formula	case	functional	remark	E_ads of the molecule (negative = bound) [eV]
m-ZrO2(-111) hydroxylated with 4.5 bridging OH nm⁻²	H2O adsorbed on a full inhibitor layer of 3-hexyne (bound by hexyne + H* → C6H11*; 3.0 per nm²), in-plane cell area 1.33 nm²	optB88-vdW//r2SCAN+rVV10	r2SCAN+rVV10 missed its lab check on layers' densities and losses	-1.18
bare W(110)	methoxo(methyl)bis(methylcyclopentadienyl)hafnium adsorbed on a full inhibitor layer of trimethoxy(propyl)silane (bound by Si(nPr)(OMe)3 → SiC5H13O2* + CH2O* + ½ H2; 2.0 per nm²), less one molecule per cell,, 1.48 nm² cell	rev-vdW-DF2//r2SCAN+rVV10	not checked against measurements; the reference layer relaxed to a lower form	-1.55
a-SiO2 with an OH site density of 4.1 sites/nm²	MoO2Cl2 adsorbed on a full inhibitor layer of CF3COOH (bound by CF3COOH + OH* → C2O2F3* + H2O; 3.4 per nm²), less one molecule per cell,, in-plane cell area 1.45 nm²	r2SCAN+rVV10	not checked against measurements; one patch of a glass that a learned potential made; the slab has a lower form	-0.73
clean Ru(0001)	isopropoxodimethylaluminium adsorbed on a full inhibitor layer of acetylacetone (enol) (bound by Hacac → C5H7O2* + ½ H2; 2.5 per nm²), in-plane cell area 1.57 nm²	r2SCAN+rVV10	not checked against measurements	-1.51
amorphous Al2O3 with 7.2 OH per nm²	MoCl5 adsorbed on a full inhibitor layer of trichloro(propyl)silane (bound by Si(nPr)Cl3 + H* → SiC3H7Cl2* + HCl; 2.7 per nm²), less one molecule per cell,, 1.11 nm² cell	HSE06-D3(BJ)//r2SCAN+rVV10	not checked against measurements; one patch of a glass that a learned potential made; the slab has a lower form	-1.54
bare TiN(100)	bis(ethylbenzene)molybdenum adsorbed on a full inhibitor layer of pyridine (bound by pyridine → C5H4N* + ½ H2; 4.5 per nm²), less one molecule per cell,, 1.78 nm² cell	rev-vdW-DF2//r2SCAN+rVV10	not checked against measurements; a structure isn't fully relaxed	-0.58
clean Mo(110)	tricarbonyl(trimethylenemethane)ruthenium adsorbed on a full inhibitor layer of (dimethylamino)trimethylsilane (bound by SiMe3(NMe2) → SiC5H14N* + ½ H2; 2.0 per nm²), less one molecule per cell,, in-plane cell area 1.54 nm²	optB88-vdW//r2SCAN+rVV10	not checked against measurements; the adsorbed molecule has taken so much charge that it has all but reacted	-4.88
amorphous Si3N4 with 4.3 NH2 and 4.3 NH per nm²	MoO2Cl2 adsorbed on a full inhibitor layer of 1,2-ethanedithiol (bound by ethanedithiol + NH2* → C2H5S2* + NH3; 3.4 per nm²), 1.16 nm² cell	HSE06-D3(BJ)//r2SCAN+rVV10	not checked against measurements; one patch of a glass that a learned potential made; the reference layer relaxed to a lower form; the slab has a lower form	-0.76
clean Cu(111)	butylamine adsorbed, in-plane cell area 0.88 nm²	optB88-vdW//r2SCAN+rVV10	not checked against measurements	-1.09
amorphous HfO2 with 6.7 OH per nm²	tetrakis(tert-butoxo)hafnium adsorbed on a full inhibitor layer of bis(dimethylamino)dimethylsilane (bound by SiMe2(NMe2)2 + H* → SiC4H12N* + C2H7N; 1.7 per nm²), 1.19 nm² cell	HSE06-D3(BJ)//r2SCAN+rVV10	not checked against measurements; crowded by its periodic images; one patch of a glass that a learned potential made	-1.28